{"formula": "model SiOCH (amorphous SiO₂, methylated, Si-CH₃: 2.8/nm², OH: 1.4/nm²) after the step MoCl₅ + O-H* → O-MoCl₄* + HCl", "case": "H2 adsorbed, 1.45 nm² supercell, gas pressure 10 Pa", "xc": "transition-state theory on HSE06-D3(BJ)//r2SCAN+rVV10", "remark": "not checked against measurements; one patch of a glass that a learned potential made; the reference surface relaxed to a lower form; the slab may have a lower form", "base-10 logarithm of the equilibrium fractional coverage of the intact adsorbate at 250 °C, without reactions": -7.0}
{"formula": "Si–O bond scission by OH⁻(aq) in the As-doped oxide cluster model SiF₃-OAs(OH)₂", "case": "3 added explicit waters, c(etchant) = 1 mol/L, along the associative path", "xc": "LC-ωPBE-D3(BJ)/SMD//B3LYP-D4", "remark": "this method missed its lab check; in ωB97M-V/SMD it lies below a neighboring minimum, so is no barrier from that side", "fourth transition-state free energy with respect to infinitely separated reactants (hydrogen transfer, 25 °C) [kJ/mol]": -18.0, "Gibbs energy of the fifth transition state relative to the separated reactants (Si-O breaks and H transfer, 25 °C) [kJ/mol]": -22.4}
{"formula": "diamond cubic Si", "sg": "No. 227", "case": "Au interstitial defect, charge 0, spin 1/2, about Td symmetry, nucleus: Si with 4 Si at 2.36 Å, 7.08 Å from the atom with the most spin, mean of 4 alike", "xc": "HSE", "remark": "this charge is never the stable one; probably depends on the cell's size", "net spin within the atom's Voronoi cell [electrons]": 0.001}
{"formula": "the aqueous cleavage of the Si-O bond of SiF2-O in the ring SiF2O(SiH2O) (a cluster model of strained SiO2) by HF", "case": "3 further explicit waters, etchant at 1 mol/L, associative path", "xc": "PBE0-D3(BJ)/SMD//B3LYP-D4", "remark": "this method missed its lab check; no saddle was found, so a constrained structure stands in for it", "Gibbs free energy of the first transition state (Si-O bond formation and 2 H transfers) relative to the separated reactants at 25 °C [kJ/mol]": 32.4}
{"formula": "calcium-doped Hf₀.₅Zr₀.₅O₂ in the polar Pca2_1 phase, Ca on 3.12% of cation sites with compensating V_O on 1.56% of O sites", "case": "(001) thin film under -1% epitaxial strain, equal biaxial, one Zr₁₆Hf₁₅CaO₆₃ SQS supercell, single-domain, Cartesian 1 along the longest lattice vector of the polar cell, 3 along +P with fluorite as the zero of polarization", "xc": "GGA-PBEsol", "remark": "not checked against measurements", "elastic stiffness coefficient c11 (Voigt notation) [GPa]": 396, "elastic stiffness coefficient c22 (Voigt notation) [GPa]": 378, "elastic stiffness coefficient c33 (Voigt notation) [GPa]": 387, "elastic stiffness coefficient c23 (Voigt notation) [GPa]": 136, "elastic stiffness coefficient c13 (Voigt notation) [GPa]": 131, "elastic stiffness coefficient c12 (Voigt notation) [GPa]": 171}
{"formula": "rhombohedral LaAlO3", "sg": "R-3c", "case": "Mg on Al's site next to N on O's site, charge +3, C1 symmetry", "xc": "HSE06 at r2SCAN's lattice", "remark": "the defect has a further local mode, which wasn't calculated", "average distance between the defect N atom and 2 neighboring O atoms [Å]": 1.335}
{"formula": "amorphous InGaZnO4 of low density (5.53 g/cm³)", "case": "Ga atom (bonded to 4 O; 3.88 Å from the defect) at an O vacancy holding two H (charge +2; as one H on metal and a hydroxyl; the missing O was bonded to 1 In and 2 Ga; nearest metals Ga at 1.7 Å, In at 2.2 Å, Ga at 2.5 Å, Zn at 3.0 Å and Ga at 3.5 Å)", "xc": "r²SCAN", "remark": "not checked against measurements; a learned potential made the glass; without the cell's charged background, about 0.2 eV higher per unit of positive charge; with the core hole its sign may differ", "initial-state chemical shift of the Ga 1s binding energy from its mean in the defect-free film [eV]": 0.24, "Ga 1s binding energy shift in the initial-state approximation, relative to the same atom without the defect [eV]": -0.02}
{"formula": "LuCuSn", "sg": "No. 186", "case": "geometry optimized at the r²SCAN level", "xc": "HSE", "average Fermi velocity [×10⁵ m/s]": 7.43}